With v2-sregTM, we obtain for MgMnSn [P4/nmm] (spins alternating (110) planes) an electronic DOS in a window of about ±0.4 eV centered on the Fermi energy of 0.663 states/eV per atom and a max. atomic spin moment m<sub>s</sub> of 3.295 Bohr magnetons.

Calculations on Mg<sub>2</sub>Ag<sub>3</sub>Cd<sub>3</sub> [P-6m2, no. 187] with r2SCAN yield an electronic DOS in a window of about ±0.2 eV centered on the Fermi energy of 0.297 states/eV per atom.

Calculations on As<sub>3</sub>Se<sub>3</sub>O<sub>2</sub> [I4/mmm, no. 139] with rev-vdW-DF2 yield a volume per atom of 18.2 Å^3/atom.

Calculations on ordered MgS<sub>0.5</sub>Se<sub>0.5</sub> [P3m1, no. 156] with PET-MAD-S 1.6 (machine-learned potential) yield a ΔE<sub>f</sub> of -1.57 eV per atom.

Calculations on MnCo2Al3 [P4/mmm] with r2SCAN (remark: doubtful) yield a ΔE<sub>f</sub> of -0.46 eV per atom.

Calculations on ScBiO<sub>3</sub> [Cc, no. 9] (at a pressure of 10 GPa) with r2SCAN yield a calculated energy gap of 2.90 eV.

With PET-MAD-S 1.6 (machine-learned potential), we obtain for Hf3MoN3 [R3m] (at 1.5 GPa) a volume per atom of 12.5 Å^3/atom.

Calculations on TaCoGe<sub>2</sub> [P4/nmm, no. 129] with SevenNet-0 (machine-learned potential) yield a G<sub>VRH</sub> of 53.48 GPa, a Hill-averaged Young's modulus of 146.6 GPa, an elastic tensor component C<sub>11</sub> of 234.0 GPa, an elastic tensor component C<sub>12</sub> of 179.6 GPa, an elastic tensor component C<sub>13</sub> of 159.2 GPa and an elastic tensor component C<sub>33</sub> of 237.0 GPa.

With PET-OMat-S (machine-learned potential), we obtain for NdCuCoP<sub>2</sub> [I-4m2, no. 119] a minimum optical phonon frequency ω<sub>min</sub> at the Γ point (imaginary modes negative) of 112.3 cm^-1.

With HSE06, we obtain for Hf<sub>2</sub>TiCrN<sub>4</sub> [Cmmm, no. 65] (remark: doubtful) a calculated energy gap of 0.00 eV.

Calculations on TaCu [P2<sub>1</sub>/m, no. 11] (at the lattice parameters of TaRh) with r2SCAN yield a B<sub>0</sub> of 142 GPa.

With HSEsol, we obtain for carbon ditelluride [Pbcn, no. 60] ((001) biaxial strain, ε = +1.6%) a calculated smallest valence-to-conduction band gap at the same k-point of 1.680 eV and a direction-averaged hole mass m<sub>h</sub> (harmonic mean) of 0.516 m0.

Calculations on CuCrSnSe<sub>4</sub> [Imma, no. 74] with r2SCAN yield a magnetic moment per atom of 0.43 μB/atom.

Calculations on NiAl3 [Pmmm] with r2SCAN (remark: without LO-TO splitting) yield a highest Γ-point phonon frequency of 402 cm^-1.

With HSE06+D3, we obtain for Au2Bi2O2SSe [P4mm] a mass density of 11.04 g/cm^3, an average nearest-neighbor distance of 2.518 Å, a cell parameter a of 3.918 Å, a lattice parameter c of 9.353 Å and a mean distance between the gold site and the 8 closest atoms of 2.756 Å.

Calculations on Co<sub>6</sub>AgCu [C2/m, no. 12] with PBEsol yield a cell parameter a of 7.995 Å, a b of 3.540 Å, a lattice parameter c of 7.155 Å, a mass density of 9.614 g/cm^3, an average nearest-neighbor distance of 2.447 Å and a conventional unit cell angle β of 116.4 degrees.

With LDA (VWN), we obtain for beta-divanadium pentoxide [P2<sub>1</sub>/m, no. 11] (remark: doubtful) a conduction-band effective mass of 0.97 m0.

With PBEsol, we obtain for ScInTe<sub>2</sub> [R-3m, no. 166] a B<sub>0</sub> of 38 GPa.

With r2SCANh, we obtain for Bi<sub>4</sub>As<sub>2</sub>Se<sub>3</sub> [P-3m1, no. 164] (+0.75% strain applied along the [1-100] axis) a calculated energy gap of 0.92 eV.

With HLE17, we obtain for Cd5HgS3Te3 [Cm] (+1.6% biaxial strain in the (001) plane) a conduction-band effective mass of 0.14 m0.

With PBEsol+DMFT, we obtain for SmCoSi [P4/nmm] (at 3 GPa) (remark: 4f levels left out) a calculated energy gap of 0.00 eV.

With r2SCAN+D3(BJ), we obtain for WMoSSe<sub>3</sub> [P2<sub>1</sub>/m, no. 11] a cell parameter a of 5.657 Å, a b of 3.269 Å, a lattice parameter c of 12.92 Å, a mass density of 7.627 g/cm^3, an average nearest-neighbor distance of 2.463 Å and a conventional unit cell angle β of 90.45 degrees.

With PET-MAD-S 1.6 (machine-learned potential), we obtain for SrCd6As2 [P4/mmm] (at 3 GPa) a volume per atom of 22.0 Å^3/atom.

With PET-OMat-S (machine-learned potential), we obtain for TaRu [P4/mmm, no. 123] (uniaxial strain ∥ [001]: +1.5%, transverse dimensions constant) an energy relative to the unstrained structure of 3.814 meV/atom and a uniaxial stress σ (positive in tension) of 5.055 GPa.